DFT results

r2SCAN-D4/SMD//B3LYP-D4 gives the aqueous etching reaction in which HF acts with HCl to split the Si–N bond of SiF3-N(SiH3)2 (a model cluster for Si3N4) (with 3 extra water molecules treated explicitly, 1 mol L⁻¹ preassembled etchant, via an associative pathway) (remark: this method missed its lab check; ωB97M-V's Si-N barriers are far below those from measured etch rates) a Gibbs energy barrier at 25 °C (largest rise from the reactants or any minimum reached first) of 41.0 kJ/mol and a log10 of the Eyring rate per bond in s⁻¹ (25 °C, 1 mol/L of preassociated etchant) of 5.6.
r2SCAN+rVV10 predicts that a free-standing (111) film of 8 cation layers cut from polar orthorhombic (Pca21) Hf0.5Zr0.5O2 (polar axis c, Hf and Zr in alternate planes, with 1 × (OH⁻ added on the positive face and H⁺ added on the negative face) per 45 Å² cell) (remark: not checked against measurements) has a mean bond length of OH bound to 2 cations (at the polarization's negative face) of 2.20 Å and a mean Bader charge of OH bound to 2 cations (at the polarization's negative face) of -0.71 e.
r2SCAN on r2SCAN+rVV10 geometries gives the reaction Si-O + HF → Si-F + H-O of one molecule with one Si-O bond in SiO2 glass of ordinary density modelled by the bond-switching method (for one representative 1.63 Å Si–O bond, attacked Si coordinated by 4 O, leaving O by 2 Si, Si–O–Si angle 130°) (remark: barely checked against measurements; the glass is a bond-switching model; probably about 0.2 eV too low, to judge by coupled cluster on molecules) a transition-state energy (relative to the free gas and the empty glass) of 1.18 eV and an activation barrier (from the molecule's lowest state beside the bond) of 1.55 eV.
HSE06 (partly with r2SCAN force constants) + T-matrix and Boltzmann transport predicts that interstitial B (B_i) in elemental silicon (1×10²⁰ cm⁻³ of defects in the +1 charge state, neglecting phonon-carrier scattering) (remark: the same calculation in r2SCAN missed its lab check on dopants that give free carriers; from a small supercell, whose images affect the defect strongly) has a lattice thermal conductivity at 200 K of 202 W/(m K), a lattice thermal conductivity at 400 K of 87.9 W/(m K) and a lattice thermal conductivity at 600 K of 57.8 W/(m K).
r²SCAN predicts that polar orthorhombic (Pca21) HfO2 with Lu on 6.25% of the cation sites and Ta on 6.25% of the cation sites (stress-free, one quasi-random Hf28Lu2Ta2O64 cell) (remark: not checked against measurements) has a Hill bulk modulus of 217 GPa and a Hill shear modulus of 115 GPa.
r2SCAN+rVV10 gives wurtzite GaN with Zn on 4.17% of the cation sites and O on 4.17% of the anion sites (stress-free, one quasi-random Ga46Zn2N46O2 cell) a volume per cation site of 22.67 Å³, a c/a ratio of 1.628 and a mean internal parameter u of 0.3766.
r²SCAN gives indium monophosphide in No. 216 ([111] compression with full transverse and shear relaxation) a volume change (at 23.1% compressive strain) of -12.1 %, a volume change (at 24% compressive strain) of -12.6 % and a volume change (at 26% compressive strain) of -13.6 %.
PBE0-D3(BJ)//ωB97X-D3(BJ) gives the gas-phase dissociation W(SiMe3)F5 → W(SiMe3)F4 + F (remark: not checked against measurements) a bond dissociation energy at 0 K of 4.21 eV.